Relaxed structures from a DFT study of these cases:
- methoxo(methyl)bis(methylcyclopentadienyl)hafnium adsorbed on amorphous Si3N4 with 4.3 F and 4.3 NH per nm²
- the reaction F* + Hf(MeCp)2Me(OMe) → OMe* + Hf(MeCp)2MeF (Hf(MeCp)2Me(OMe) = methoxo(methyl)bis(methylcyclopentadienyl)hafnium) on amorphous Si3N4 with 4.3 F and 4.3 NH per nm²
- the reaction N-H* + Hf(MeCp)2Me(OMe) → N-Hf(MeCp)2Me* + MeOH (Hf(MeCp)2Me(OMe) = methoxo(methyl)bis(methylcyclopentadienyl)hafnium) on amorphous Si3N4 with 4.3 F and 4.3 NH per nm²
- the reaction Hf(MeCp)2Me(OMe) → Hf(MeCp)2(OMe)* + Me* (opening one of the surface's Si-N bonds; Hf(MeCp)2Me(OMe) = methoxo(methyl)bis(methylcyclopentadienyl)hafnium) on amorphous Si3N4 with 4.3 F and 4.3 NH per nm²

They can include metastable forms and reference structures, such as a clean host or a free molecule. Learned potentials proposed many of the starting structures, and made any amorphous part.

A slab (C13F5H34HfN41Si31), relaxed in r2SCAN+rVV10 with the first 39 atoms held:
125
Lattice="10.7284 0 0 0.5929 10.8538 0 0 0 32.5" pbc="T T F"
H 2.188 4.547 6
H 5.754 2.33 6.18
H 10.494 4.261 6.169
H 3.997 7.335 6.398
H 6.981 8.052 6.418
H 3.483 2.948 6.589
H 6.258 10.457 6.727
H 5.228 4.859 6.786
Si 1.007 4.577 6.898
H 1.956 8.568 7.009
H 10.335 1.802 7.179
N 3.734 6.919 7.282
Si 5.192 1.868 7.478
N 3.711 2.662 7.536
N 8.811 6.255 7.483
H 2.967 10.382 7.474
N 5.474 0.144 7.553
H 8.732 0.884 7.606
H 11.187 8.916 7.608
N 0.959 6.191 7.706
Si 7.428 7.49 7.714
N 8.138 0.096 7.828
Si 4.791 5.75 7.882
Si 2.231 7.385 7.867
N 10.335 8.554 8.019
N 1.193 3.546 8.275
Si 10.277 6.88 8.401
N 3.258 10.443 8.433
Si 10.619 2.415 8.501
N 6.178 6.616 8.522
Si 6.697 0.455 8.707
N 6.376 2.136 8.839
Si 2.889 3.427 8.774
Si 9.291 9.658 8.783
Si 8.696 4.95 8.914
N 7.897 8.588 8.904
N 9.094 3.269 8.985
N 3.942 4.813 9.137
N 2.371 7.853 9.543
Si 2.259 0.798 9.614
N 0.534 1.131 9.566
Si 3.478 9.263 9.636
Si 7.495 3.035 9.814
N 9.8 5.96 9.795
N 7.268 4.741 9.879
N 3.086 2.265 9.993
N 4.976 8.641 10.028
Si 6.636 8.922 10.035
Si 6.422 6.203 10.209
N 9.646 10.475 10.326
N 7.111 10.531 10.357
Si 3.923 5.106 10.824
N 3.413 10.565 10.804
Si 10.527 0.223 10.903
Si 1.942 7.082 11.121
N 7.07 7.583 11.054
N 5.012 6.298 11.241
N 2.291 5.347 11.266
N 7.786 2.459 11.417
Si 10.013 5.754 11.467
Si 8.432 10.291 11.538
Si 3.663 2.455 11.617
N 4.639 3.809 11.639
Si 4.675 7.948 11.638
N 0.95 9.657 11.665
N 10.494 4.109 11.835
N 11.092 7.047 11.791
N 4.748 1.267 12.206
Si 9.42 2.74 12.225
N 3.02 7.998 12.158
N 10.471 1.349 12.253
Si 1.435 4.237 12.317
Si 4.366 10.708 12.253
N 8.959 8.835 12.438
Si 6.466 1.735 12.475
N 2.206 2.701 12.539
H 4.988 4.09 12.549
N 8.681 6 12.523
Si 7.908 7.495 12.499
Si 10.651 8.549 12.545
N 5.265 9.28 12.603
N 7.35 0.354 12.885
Si 2.112 9.35 12.918
Si 1.267 1.401 13.183
H 8.563 5.358 13.295
N 2.924 10.852 13.3
H 5.572 9.154 13.558
F 6.316 2.756 13.688
F 8.979 3.028 13.73
H 7.613 0.066 13.817
F 1.459 4.904 13.767
F 6.935 7.51 13.775
N 0.903 8.733 13.99
H 10.423 6.006 14.548
F 0.815 1.796 14.653
H 3.772 7.891 14.844
H 8.372 7.593 15.311
H 8.85 9.894 15.387
H 9.51 0.304 15.477
C 10.239 6.399 15.533
H 2.836 10.793 15.534
C 9.173 7.23 15.928
C 4.053 8.115 15.877
H 4.984 8.69 15.851
H 2.322 5.563 16.011
C 9.697 10.271 15.974
Hf 0.518 8.629 16.072
H 4.273 7.164 16.363
C 2.519 10.175 16.354
H 1.261 4.249 16.466
C 2.994 8.865 16.625
C 1.545 5.273 16.718
C 0.35 6.173 16.658
H 9.29 10.593 16.938
C 9.336 7.53 17.301
C 1.582 10.53 17.345
H 0.449 0.609 17.394
H 1.974 5.266 17.721
C 10.488 6.858 17.75
C 2.34 8.424 17.797
H 8.689 8.158 17.893
C 1.461 9.443 18.238
H 2.498 7.466 18.268
H 10.879 6.873 18.756
H 0.811 9.396 19.099

A slab (C13F5H34HfN41Si31), relaxed in r2SCAN+rVV10 with the first 39 atoms held:
125
Lattice="10.7284 0 0 0.5929 10.8538 0 0 0 32.5" pbc="T T F"
H 2.188 4.547 6
H 5.754 2.33 6.18
H 10.494 4.26 6.169
H 3.997 7.335 6.398
H 6.981 8.052 6.418
H 3.483 2.948 6.589
H 6.258 10.457 6.727
H 5.228 4.858 6.786
Si 1.007 4.578 6.898
H 1.956 8.568 7.009
H 10.335 1.802 7.178
N 3.734 6.919 7.282
Si 5.192 1.868 7.478
N 3.711 2.662 7.536
N 8.811 6.255 7.483
H 2.967 10.382 7.474
N 5.474 0.144 7.553
H 8.732 0.884 7.606
H 11.187 8.916 7.608
N 0.959 6.191 7.706
Si 7.428 7.49 7.714
N 8.138 0.096 7.828
Si 4.791 5.75 7.882
Si 2.231 7.385 7.867
N 10.335 8.554 8.019
N 1.193 3.546 8.275
Si 10.277 6.88 8.401
N 3.258 10.443 8.433
Si 10.619 2.415 8.501
N 6.178 6.616 8.522
Si 6.696 0.455 8.708
N 6.376 2.136 8.839
Si 2.89 3.427 8.774
Si 9.291 9.658 8.783
Si 8.696 4.95 8.914
N 7.897 8.588 8.904
N 9.094 3.269 8.985
N 3.942 4.813 9.137
N 2.371 7.853 9.543
Si 2.261 0.798 9.615
N 0.536 1.133 9.568
Si 3.477 9.264 9.639
Si 7.494 3.034 9.814
N 9.798 5.96 9.79
N 7.269 4.741 9.882
N 3.09 2.266 9.994
N 4.976 8.64 10.02
Si 6.634 8.925 10.032
Si 6.422 6.203 10.21
N 9.651 10.48 10.324
N 7.113 10.533 10.355
Si 3.925 5.103 10.825
N 3.414 10.567 10.81
Si 10.531 0.228 10.906
Si 1.947 7.084 11.117
N 7.057 7.591 11.065
N 5.013 6.296 11.24
N 2.297 5.348 11.276
N 7.783 2.45 11.417
Si 10.015 5.752 11.458
Si 8.436 10.295 11.53
Si 3.663 2.457 11.619
N 4.647 3.807 11.637
Si 4.687 7.948 11.634
N 0.952 9.664 11.668
N 10.492 4.104 11.815
N 11.092 7.049 11.769
N 3.029 8.004 12.146
N 4.744 1.269 12.216
Si 9.421 2.739 12.223
N 10.473 1.352 12.258
Si 1.426 4.238 12.314
Si 4.356 10.713 12.268
N 8.961 8.838 12.429
Si 6.463 1.736 12.476
N 2.208 2.71 12.541
H 4.988 4.091 12.549
N 8.685 6.001 12.513
Si 7.914 7.495 12.501
Si 10.654 8.545 12.532
N 5.26 9.286 12.605
N 7.358 0.359 12.884
Si 2.116 9.345 12.92
Si 1.269 1.409 13.195
N 2.32 0.002 13.32
H 8.526 5.335 13.256
H 5.702 9.184 13.506
F 6.318 2.756 13.692
F 8.976 3.049 13.722
F 1.395 4.914 13.763
F 6.973 7.522 13.799
H 8.112 10.844 13.808
N 0.909 8.685 13.964
H 3.572 6.186 14.296
F 0.819 1.86 14.646
H 10.151 5.966 14.635
H 3.914 8.925 14.714
H 8.736 8.201 15.236
C 3.803 6.091 15.359
H 4.887 5.974 15.458
C 10.088 6.455 15.593
H 3.333 5.181 15.728
C 3.505 8.641 15.669
C 9.346 7.62 15.909
H 1.233 4.399 15.997
Hf 0.995 8.304 16.031
C 3.356 7.301 16.114
H 0.299 0.276 16.236
H 9.971 10.517 16.232
C 10.978 10.343 16.631
H 3.102 10.596 16.642
C 3.117 9.52 16.699
C 10.772 6.026 16.754
C 0.757 4.724 16.919
H 10.763 3.95 17.193
C 9.574 7.921 17.269
C 2.875 7.37 17.442
H 1.504 4.759 17.712
H 10.921 10.49 17.715
C 10.463 6.954 17.783
C 2.714 8.73 17.799
H 9.163 8.758 17.81
H 2.67 6.522 18.076
H 2.335 9.101 18.74
H 10.829 6.906 18.799

A slab (C14F5H38HfN41OSi31), relaxed in r2SCAN+rVV10 with the first 39 atoms held:
131
Lattice="10.7284 0 0 0.5929 10.8538 0 0 0 32.5" pbc="T T F"
H 2.188 4.547 6
H 5.754 2.33 6.18
H 10.494 4.26 6.169
H 3.997 7.335 6.398
H 6.981 8.052 6.418
H 3.483 2.948 6.589
H 6.258 10.457 6.727
H 5.228 4.858 6.786
Si 1.007 4.578 6.898
H 1.956 8.568 7.009
H 10.335 1.802 7.178
N 3.734 6.919 7.282
Si 5.192 1.868 7.478
N 3.711 2.662 7.536
N 8.811 6.255 7.483
H 2.967 10.382 7.474
N 5.474 0.144 7.553
H 8.732 0.884 7.606
H 11.187 8.916 7.608
N 0.959 6.191 7.706
Si 7.428 7.49 7.714
N 8.138 0.096 7.828
Si 4.791 5.75 7.882
Si 2.231 7.385 7.867
N 10.335 8.554 8.019
N 1.193 3.546 8.275
Si 10.277 6.88 8.401
N 3.258 10.443 8.433
Si 10.619 2.415 8.501
N 6.178 6.616 8.522
Si 6.696 0.455 8.708
N 6.376 2.136 8.839
Si 2.89 3.427 8.774
Si 9.291 9.658 8.783
Si 8.696 4.95 8.914
N 7.897 8.588 8.904
N 9.094 3.269 8.985
N 3.942 4.813 9.137
N 2.371 7.853 9.543
Si 2.214 0.801 9.611
N 0.503 1.109 9.607
Si 3.458 9.27 9.638
Si 7.5 3.036 9.802
N 9.798 5.968 9.797
N 7.263 4.737 9.87
N 3.062 2.265 9.998
N 4.975 8.7 10.022
Si 6.641 8.922 10.022
Si 6.408 6.194 10.2
N 7.156 10.53 10.329
N 9.749 10.357 10.39
Si 3.897 5.139 10.817
N 3.301 10.554 10.823
N 7.039 7.575 11.033
Si 10.573 0.157 11.078
Si 1.912 7.133 11.13
N 4.989 6.325 11.212
N 2.274 5.401 11.278
N 7.813 2.449 11.395
Si 9.994 5.789 11.471
Si 8.438 10.281 11.528
Si 3.661 2.497 11.607
N 4.64 3.848 11.617
Si 4.678 7.973 11.614
N 11.061 7.106 11.799
N 10.494 4.152 11.858
N 4.767 1.292 12.13
N 3.015 8.053 12.095
Si 9.437 2.769 12.218
Si 4.36 10.759 12.223
N 10.525 1.417 12.277
Si 1.429 4.305 12.34
N 0.82 9.691 12.307
Si 6.48 1.759 12.434
N 8.809 8.845 12.447
H 4.979 4.127 12.531
N 8.634 5.996 12.502
Si 7.818 7.474 12.511
N 2.236 2.797 12.57
N 5.249 9.317 12.59
Si 10.453 8.432 12.78
N 7.397 0.409 12.864
Si 2.308 9.342 13.137
Si 1.321 1.48 13.211
N 2.405 0.124 13.305
H 8.647 5.435 13.346
F 6.293 2.781 13.645
H 5.518 9.184 13.556
F 8.954 3.032 13.715
F 6.784 7.403 13.728
H 7.813 10.709 13.688
F 1.41 5.01 13.788
H 11.039 7.061 14.423
N 10.52 7.936 14.41
H 9.127 0.142 14.619
F 0.85 1.871 14.677
H 2.486 7.545 14.841
C 2.638 8.621 14.819
H 3.705 8.816 14.986
H 10.17 4.569 15.24
H 6.874 9.785 15.313
H 6.289 0.698 15.573
H 2.089 9.085 15.632
C 9.694 10.721 15.664
H 8.564 4.997 15.848
H 1.44 6.09 16.008
H 5.991 7.296 15.984
C 7.112 10.584 16.024
C 9.584 4.737 16.142
O 7.983 7.719 16.152
H 1.126 10.785 16.195
Hf 9.828 8.269 16.396
C 8.542 10.516 16.455
C 10.837 10.602 16.499
H 9.537 3.782 16.672
C 6.796 7.281 16.725
C 0.754 6.375 16.791
H 6.446 10.451 16.878
C 10.205 5.801 16.984
H 6.884 6.252 17.098
H 6.497 7.918 17.569
C 0.977 7.357 17.785
C 8.983 10.208 17.767
C 10.399 10.299 17.797
H 1.865 7.96 17.899
C 9.644 6.425 18.128
H 8.666 6.222 18.537
C 10.562 7.373 18.623
H 8.338 9.982 18.605
H 11.029 10.163 18.662
H 10.414 8 19.488

A slab (C14F5H38HfN41OSi31), relaxed in r2SCAN+rVV10 with the first 39 atoms held:
131
Lattice="10.7284 0 0 0.5929 10.8538 0 0 0 32.5" pbc="T T F"
H 2.188 4.547 6
H 5.754 2.33 6.18
H 10.494 4.261 6.169
H 3.997 7.335 6.398
H 6.981 8.052 6.418
H 3.483 2.948 6.589
H 6.258 10.457 6.727
H 5.228 4.859 6.786
Si 1.007 4.577 6.898
H 1.956 8.568 7.009
H 10.335 1.802 7.179
N 3.734 6.919 7.282
Si 5.192 1.868 7.478
N 3.711 2.662 7.536
N 8.811 6.255 7.483
H 2.967 10.382 7.474
N 5.474 0.144 7.553
H 8.732 0.884 7.606
H 11.187 8.916 7.608
N 0.959 6.191 7.706
Si 7.428 7.49 7.714
N 8.138 0.096 7.828
Si 4.791 5.75 7.882
Si 2.231 7.385 7.867
N 10.335 8.554 8.019
N 1.193 3.546 8.275
Si 10.277 6.88 8.401
N 3.258 10.443 8.433
Si 10.619 2.415 8.501
N 6.178 6.616 8.522
Si 6.697 0.455 8.707
N 6.376 2.136 8.839
Si 2.889 3.427 8.774
Si 9.291 9.658 8.783
Si 8.696 4.95 8.914
N 7.897 8.588 8.904
N 9.094 3.269 8.985
N 3.942 4.813 9.137
N 2.371 7.853 9.543
Si 2.266 0.8 9.616
N 0.542 1.138 9.561
Si 3.479 9.264 9.641
Si 7.496 3.033 9.815
N 9.794 5.96 9.791
N 7.269 4.739 9.884
N 3.087 2.27 10.001
N 4.98 8.648 10.04
Si 6.64 8.916 10.038
Si 6.419 6.2 10.214
N 7.107 10.53 10.348
N 9.648 10.507 10.314
Si 3.923 5.1 10.827
N 3.422 10.57 10.81
Si 10.531 0.247 10.895
Si 1.948 7.078 11.113
N 7.059 7.579 11.069
N 5.006 6.297 11.241
N 2.296 5.345 11.281
N 7.787 2.444 11.417
Si 10.013 5.755 11.459
Si 8.431 10.32 11.517
Si 3.661 2.458 11.629
N 4.649 3.805 11.638
Si 4.679 7.949 11.644
N 0.963 9.673 11.624
N 10.491 4.108 11.82
N 11.09 7.056 11.751
N 3.018 7.999 12.146
N 4.748 1.267 12.218
Si 9.423 2.741 12.228
N 10.482 1.359 12.253
Si 1.423 4.243 12.329
Si 4.37 10.706 12.268
N 8.951 8.855 12.382
Si 6.468 1.737 12.478
H 4.987 4.096 12.549
N 8.697 6.016 12.53
Si 7.914 7.509 12.511
Si 10.636 8.569 12.458
N 2.211 2.716 12.564
N 5.262 9.268 12.642
N 7.39 0.383 12.889
Si 2.124 9.362 12.884
Si 1.271 1.406 13.202
N 2.331 0.001 13.315
H 8.61 5.386 13.315
H 5.333 9.085 13.64
F 6.325 2.76 13.691
F 8.982 3.052 13.728
F 1.379 4.935 13.772
F 7.038 7.548 13.848
H 7.948 10.731 13.76
N 0.85 8.801 13.891
H 3.84 5.359 14.285
F 0.8 1.815 14.66
H 0.942 8.185 14.696
H 3.582 7.587 14.778
H 5.006 4.191 14.928
H 5.351 5.918 15.019
H 10.11 6.588 14.985
C 4.557 5.174 15.089
H 3.385 9.186 15.527
C 3.724 8.16 15.7
H 4.802 8.198 15.901
H 1.882 4.363 15.975
C 10.395 6.393 16.027
H 10.513 5.309 16.135
O 0.842 7.074 16.341
H 1.572 0.083 16.424
C 3.883 5.202 16.419
H 0.632 10.074 16.356
C 2.589 4.722 16.707
H 9.571 6.722 16.672
C 1.359 10.528 17.032
Hf 2.517 7.176 17.34
H 0.276 0.518 17.526
C 4.468 5.6 17.653
H 5.459 6.018 17.769
C 1.878 9.554 18.037
H 4.07 9.91 17.974
C 2.369 4.82 18.103
C 3.237 9.372 18.403
H 1.471 4.528 18.629
C 3.548 5.338 18.69
H 10.776 8.524 18.756
C 1.118 8.657 18.82
C 3.313 8.38 19.4
C 1.995 7.919 19.649
H 3.705 5.524 19.741
H 4.215 8.022 19.873
H 1.707 7.162 20.363

A slab (F5H18N41Si31), relaxed in r2SCAN+rVV10 with the first 39 atoms held:
95
Lattice="10.7284 0 0 0.5929 10.8538 0 0 0 32.5" pbc="T T F"
H 2.188 4.547 6
H 5.754 2.33 6.18
H 10.494 4.261 6.169
H 3.997 7.335 6.398
H 6.981 8.052 6.418
H 3.483 2.948 6.589
H 6.258 10.457 6.727
H 5.228 4.859 6.786
Si 1.007 4.577 6.898
H 1.956 8.568 7.009
H 10.335 1.802 7.179
N 3.734 6.919 7.282
Si 5.192 1.868 7.478
N 3.711 2.662 7.536
N 8.811 6.255 7.483
H 2.967 10.382 7.474
N 5.474 0.144 7.553
H 8.732 0.884 7.606
H 11.187 8.916 7.608
N 0.959 6.191 7.706
Si 7.428 7.49 7.714
N 8.138 0.096 7.828
Si 4.791 5.75 7.882
Si 2.231 7.385 7.867
N 10.335 8.554 8.019
N 1.193 3.546 8.275
Si 10.277 6.88 8.401
N 3.258 10.443 8.433
Si 10.619 2.415 8.501
N 6.178 6.616 8.522
Si 6.697 0.455 8.707
N 6.376 2.136 8.839
Si 2.889 3.427 8.774
Si 9.291 9.658 8.783
Si 8.696 4.95 8.914
N 7.897 8.588 8.904
N 9.094 3.269 8.985
N 3.942 4.813 9.137
N 2.371 7.853 9.543
Si 2.267 0.8 9.617
N 0.543 1.138 9.56
Si 3.481 9.263 9.638
Si 7.496 3.033 9.816
N 9.794 5.959 9.792
N 7.269 4.739 9.883
N 3.086 2.27 10.003
N 4.98 8.643 10.031
Si 6.64 8.917 10.037
Si 6.419 6.198 10.212
N 7.105 10.531 10.347
N 9.645 10.512 10.313
Si 3.922 5.097 10.827
N 3.423 10.566 10.809
Si 10.527 0.255 10.893
Si 1.954 7.072 11.111
N 7.057 7.578 11.069
N 5.007 6.294 11.238
N 2.295 5.341 11.282
N 7.785 2.448 11.419
Si 10.016 5.752 11.461
Si 8.428 10.327 11.517
Si 3.656 2.457 11.633
N 4.644 3.805 11.643
Si 4.686 7.945 11.637
N 0.959 9.679 11.62
N 11.094 7.056 11.744
N 10.495 4.11 11.83
N 3.025 7.998 12.147
N 4.747 1.268 12.219
Si 9.423 2.743 12.233
N 10.48 1.359 12.255
Si 1.427 4.244 12.345
Si 4.372 10.709 12.266
Si 10.635 8.568 12.441
N 8.952 8.859 12.376
Si 6.465 1.748 12.486
N 8.705 6.022 12.535
Si 7.918 7.51 12.507
N 2.207 2.709 12.568
H 4.987 4.092 12.553
N 5.269 9.273 12.62
N 7.378 0.384 12.888
Si 2.126 9.364 12.862
Si 1.27 1.399 13.212
H 8.635 5.407 13.335
N 2.927 10.843 13.314
H 5.505 9.123 13.593
F 6.31 2.775 13.691
F 8.975 3.044 13.73
F 1.399 4.937 13.783
F 7.032 7.563 13.836
H 7.996 10.766 13.779
N 0.856 8.789 13.88
H 0.957 8.106 14.617
F 0.796 1.781 14.669
